DFT results

We ran r2SCAN+rVV10 on AgCdTeI (space group P3m1) and found that its average volume per atom is 34.8 Å³/atom. When ruthenium boride (Ru₅B₂) (space group C2/c) is calculated with r2SCAN, the ΔH_f is -0.08 eV atom⁻¹.